hexagonal La2O3 (P-3m1), Al on La's site next to N on O's site, charge +2, spin 1/2, on the O site with 4 La at a mean 2.39 Å, about C1 symmetry, nucleus: La with 7 O at 2.39 to 2.75 Å, 5.42 Å from the atom with the most spin | DD-PBE0 on HSE06 geometries (remark: the isotropic part lacks core polarization) | isotropic ¹³⁹La hyperfine coupling a 5.36 MHz | axial ¹³⁹La hyperfine coupling b (A∥ = a + 2b) 1.27 MHz